Calculated properties

When FrFeF6 in R-3m is calculated with r2SCAN+rVV10, the mean atomic volume is 17.2 Å³/atom.
We ran PET-OMat-S+D3(BJ) (machine-learned potential) on MnZn3Te4 in P-42m, No. 111 (+0.8% (110) biaxial strain) and found that its mean atomic volume is 28.9 Å³/atom.
When ScSb2Se2S2Br in C2/m (-1% uniaxial strain along [010]) is calculated with rVV10, the mean atomic volume is 25.8 Å³/atom.
We ran r2SCAN+rVV10 on ZrW2S5Se in Cm, No. 8 (4.5 GPa) and found that its mean atomic volume is 18.6 Å³/atom.